Calculated properties

hexagonal lanthanum sesquioxide, Y_La–V_O center, charge -1, spin 1/2, on the O site with 6 La at a mean 2.73 Å, about C1 symmetry, nucleus: La with 7 O at 2.31 to 2.76 Å, 6.74 Å from the atom with the most spin; HSE06 (remark: this charge is never the stable one; the defect's images may have set the spin's place; the isotropic part lacks core polarization); isotropic ¹³⁹La hyperfine coupling a: 17.7 MHz; axial ¹³⁹La hyperfine coupling b (A∥ = a + 2b): -0.30 MHz